First-principles data

r2SCAN+rVV10 predicts that the etch step *Ga + *OH + HCl(g) → *Ga-Cl + H2O(g) (HCl turning OH into H2O) on GaN(0001) surface with 3/4 ML OH and 1/4 ML H₂O atop the surface Ga atoms (1.05 nm^2 surface supercell) (remark: not checked against measurements; the polar slab has an unscreened field; the surface is metastable, as it has a lower form) has an energy of the separated products relative to the separated reactants, at the most favourable site found of -0.61 eV.

optB88-vdW//rev-vdW-DF2 gives H loss from CH₃CH₂CH₂* to give CH₃CH₂CH* and H* on Si-terminated C49-TiSi₂(021) (a axis shortest, b axis longest) (remark: not checked against measurements) an energy change of the surface reaction, each species adsorbed on its own of 0.45 eV.